When the homogeneous gas-phase protolytic reaction between WO₂ClF and HF producing WO₂F₂ and HCl is calculated with transition-state theory with Eckart tunneling on CCSD(T)//ωB97X-D3(BJ) (remark: the same calculation in ωB97M-V missed its lab check on rates; its basis overbinds saddles with such heavy atoms, so the barrier is probably too low), the log10 of the bimolecular rate constant in cm³/(molecule·s) at 100 °C (high-pressure limit) is -18.7, the log10 of the bimolecular rate constant in cm³/(molecule·s) at 200 °C (high-pressure limit) is -17.6, the log10 of the bimolecular rate constant in cm³/(molecule·s) at 300 °C (high-pressure limit) is -16.9 and the log10 of the bimolecular rate constant in cm³/(molecule·s) at 400 °C (high-pressure limit) is -16.4. When the gas-phase reaction MoOF4 + Si(OSiH3)3 → MoF4 + Si(O)(OSiH3)3 (second reactant: a molecular model of an E′ centre, which is a threefold Si with an unpaired electron; surface modeled: silica) is calculated with ωB97X-D3(BJ) (remark: the pair has a much lower bound form, so the molecule may stay on the site instead), the 298 K reaction entropy at 1 bar is 39.6 J/(mol K) and the zero-point vibrational energy contribution to the heat of reaction is -5.1 kJ/mol. When the band of the symmetric C-H stretch of CH3 bonded to Si (3 modes per cell) at the reacting site before the step O-SiMe3* + ZnEt2 → O-ZnEt* + SiMe3Et (earlier: SiMe3(NMe2) binds at O-H and loses NMe2 as HNMe2) on hydroxylated α-Al2O3(0001), with 15.3 bridging OH per nm² (1.4 nm² cell) is calculated with DFT (PBEsol) (remark: not checked against measurements), the absolute IR intensity A per cell (E-field perpendicular to the surface) is 1.7 km/mol. When the ligand transfer F* + BBr3 → Br* + BFBr2, which hands Br to a top Si atom (originally bonded to 3 O and 1 F) on F-covered amorphous SiO₂ (4.1 F atoms/nm²) (periodic surface cell, 1.45 nm² in area) is calculated with RPBE//r²SCAN+rVV10 (remark: not checked against measurements; one patch of a glass that a learned potential made; the surface is metastable, as it has a lower form), the E_ads of the reactant prior to reaction (more negative = stronger binding) is 0.40 eV, the E_rxn, isolated reactants to isolated products is -0.02 eV, the reaction energy before product desorption, relative to the separated reactants is 0.81 eV and the product desorption energy is -0.83 eV. When the P-4m2 phase of GaAlAs₂ with silicon substituted for 3.12% of its arsenic atoms (6.8×10²⁰ dopants per cm³) (ordered alloy, neutral dopants in a periodic supercell, undoped r2SCAN lattice parameters, without SOC) is calculated with HSE06 on r²SCAN geometries (remark: not checked against measurements), the E_V − E_F (undoped host with the same number of holes in jellium) is 0.200 eV. When a defect pair of Ga-site Fe and H at an interstitial site in β-Ga₂O₃ (charge 0, spin 2, on the Ga site with 6 O at a mean 2.00 Å, about C1 symmetry, nucleus: H with 1 O at 0.99 Å, part of the defect, 3.01 Å from the atom with the most spin) is calculated with HSE06 hybrid DFT, the smallest-magnitude principal value of the ¹H hyperfine tensor is -1.25 MHz, the middle principal ¹H HFC value by magnitude is -1.79 MHz and the ¹H A-tensor principal component of greatest magnitude is 7.10 MHz. We ran r²SCAN with semicore states on an In atom (bonded to 6 O at 2.12 to 2.27 Å) in amorphous In-Ga-Zn-O (In:Ga:Zn = 10:1:1) (non-defective cell, melt-quench realization 6) (remark: such values missed their lab check, which had only other elements; a learned potential made the glass) and found that its ¹¹⁵In quadrupolar coupling constant C_Q is 207 MHz. When the reaction SiF2CH3* → CH3* + SiF2* on Si/Ti-terminated C54-TiSi2(131) (axes a < b < c) is calculated with RPBE//rev-vdW-DF2, the E_a from the adsorbed reactant is 0.76 eV. We ran transition-state theory on RPBE//r²SCAN+rVV10 on the reaction Ga-N-H* + SiH2Cl2 → Ga-N-SiH2Cl* + HCl (next cycle's ligand exchange; following N-H* + GaMe3 → N-GaMe2* + CH4 and then N-GaMe2* + NH3 → N-GaMe(NH2)* + CH4 and then N-GaMe(NH2)* + NH3 → N-Ga(NH2)2* + CH4; the grafted Ga is bonded to one N and one NH2 of the surface) on β-Si₃N₄(0001) functionalized with 6.0 NH₂ and 6.0 NH per square nanometer (simulation box cross-sectional area: 1.50 nm2) (remark: r2SCAN+rVV10 missed its lab check on barriers; a higher saddle may lie on the way; the products lie above the transition state) and found that its log10 of the gas-surface reaction rate per available site (s⁻¹) at a reactant partial pressure of 1 Torr and 300 °C is -1.6, its log10 of the gas-surface reaction rate per available site (s⁻¹) at a reactant partial pressure of 1 Torr and 400 °C is -1.2, its log10 of the rate constant (s⁻¹) for reaction from the adsorbed state at 100 °C is 2.3, its log10 of the rate constant (s⁻¹) for reaction from the adsorbed state at 200 °C is 4.6, its log10 of the rate constant (s⁻¹) for reaction from the adsorbed state at 300 °C is 6.1 and its log10 of the rate constant (s⁻¹) for reaction from the adsorbed state at 400 °C is 7.2. When the surface step Al(C₂H₅)₃(ads) → Al(C₂H₅)₂(ads) + C₂H₅(ads) on Al/Ni-terminated NiAl(110) with a preadsorbed C₂H₅ coverage of 3.2 nm⁻² (slab area 0.94 × 10⁻¹⁴ cm² per cell) is calculated with r²SCAN+rVV10//rev-vdW-DF2 (remark: the same calculation in rev-vdW-DF2 missed its lab check on clean surfaces' barriers; the saddle has no imaginary mode on a rigid slab; any barrier to entering the layer is left out), the transition-state level on the energy profile, with the gas-phase reactant as zero is -1.14 eV. When Hf-site Rh in ordered Hf₀.₅Zr₀.₅O₂ (space group #7) (spin state with total moment 0 μB for defect charge -3 and 1 μB for defect charge -4, metastable form of the defect at charge -3) is calculated with DD-r²SCAN (remark: it has rearranged away from the named sites; a lower electronic state was found; one charge is never the lowest (negative U); such barriers missed their lab check, and real ones can be far lower), the classical electron capture barrier at charge -3 from the configuration coordinate diagram is 0.01 eV and the Marcus barrier for electron capture in charge state -3 is 0.01 eV. We ran RPBE on r²SCAN geometries on manganese impurity atoms dissolved in MoP (space group #187) (rich limits from the elemental reference phases or the onset of spontaneous vacancy formation, neglecting secondary compound phases) (remark: the same calculation in r2SCAN missed its lab check; this route is in doubt) and found that its equilibrium E_a for P-vacancy-assisted diffusion from the ground-state site, Mo-rich is 4.09 eV and its activation energy for P-vacancy-mediated diffusion at equilibrium under P-rich conditions, referenced to the most stable site is 7.85 eV.